an N-Si2Ga dangling bond near the polar GaN/Si3N4 interfaces (1.3 Å inside the a-Si3N4 layer, measured from interface 1 with the Ga-face (0001) of GaN) was studied in TASK (remark: one site in one model; shallow levels aren't counted; the carrier is trapped on other atoms nearby), where its stable charge state q at EF = EV (GaN) equals 1 e and its stable defect charge state at EF = EC of GaN equals -1 e.
near-interface O vacancy in SiO2/GaN(1-100) (a-SiO2 side, 3.9 Å from interface 1, site with 2 Si nearest neighbors) was studied in TASK (remark: one site in one model; shallow levels aren't counted), where its stable charge state q at EF = EV (GaN) equals 2 e and its stable defect charge state at EF = EC of GaN equals 0.00 e.